At the optB88-vdW//rev-vdW-DF2 level, the reaction Ti(N(CH3)2)2Cl2* + SiCl3* → Ti(N(CH3)2)2Cl* + SiCl4* on Si-terminated C54-TiSi2(111) (remark: the same calculation in rev-vdW-DF2 missed its lab check; further bonds break past the saddle) shows an energy barrier measured from the isolated adsorbed reactants of 1.60 eV.
At the LAK with a full core hole on r²SCAN geometries level, an O atom (of a hydroxyl; neighbours Zn at 2.04 Å (which has 4 O), In at 2.14 Å (6 O), Ga at 2.18 Å (5 O); H at 1.022 Å; 1.02 Å from the defect) at interstitial H (charge +1; as a hydroxyl; nearest metals Zn at 2.4 Å, Ga at 2.5 Å, In at 2.6 Å, In at 2.7 Å and In at 2.7 Å) in amorphous 2:1:1 indium-gallium-zinc oxide (1 eV broadening, energy scale calibrated to ZnO's measured peak) (remark: not checked against measurements; a learned potential made the glass) shows an O K-edge absorption cross section at the 1st of 2 peaks of 0.83 Mb and an O K-edge XANES peak height (absolute cross section, 2nd of 2 peaks) of 1.44 Mb.
According to r²SCAN+rVV10, Gd–Ge co-doped polar o-phase ZrO₂ (Pca2_1) with Gd on 12.5% and Ge on 6.25% of cation sites, compensated by vacancies on 3.12% of O sites (stress-free, one quasi-random Zr26Gd4Ge2O62 cell) (remark: the polar phase is strongly distorted) has a mean q_B(Gd) of 2.22 e, a mean q_B(Zr) of 2.68 e, a mean q_B(Ge) of 2.47 e and a mean q_B(O) of -1.35 e.
At the PBE0-D3(BJ)//ωB97X-D3(BJ) level, the gas-phase reaction SiCl3(CH2CH2CH3) + Si(OH)3(Si(OH)3) → Si(OH)3(SiCl2(CH2CH2CH3)) + SiCl(OH)3 (second reactant: a molecular model of an oxygen vacancy, which is an Si-Si bond; surface modeled: silica) (remark: not checked against measurements) shows an enthalpy change from reactants to products at 298 K of -17.8 kJ/mol.